Within r²SCAN, Tl₄O(CO₃) in Pc is found to have an average volume per atom of 21.1 Å3/atom.

Pb₃Os₂O₈ in P2 was studied in r²SCAN, where its theoretical density equals 9.75 g/cm3, its energy relative to the most stable decomposition products equals 66 meV atom⁻¹ and its E_coh per atom equals 4.83 eV/atom.

Ac₂InWO₃N₃ in R3 was studied in r²SCAN, where its magnetic moment per atom equals 0.00 μ_B/atom.

Within HSE06, Cu₂CdO₂ in P4̄c2 is found to have a calculated VBM–CBM gap of 0.94 eV.

Within r²SCAN, In3N in P-3m1 is found to have a formation energy of 0.07 eV/atom.

Within r²SCAN, the (0 0 1) Sc₂Cr₃S₁₂ surface in C2/m is found to have an E_surf of 0.12 J/m².

BiFe₂SbO₆ in Cm was studied in r2SCAN+U, where its average volume per atom equals 13.5 Å3/atom.

RbBeSb in Cmce was studied in r²SCAN, where its calculated VBM–CBM gap equals 1.01 eV.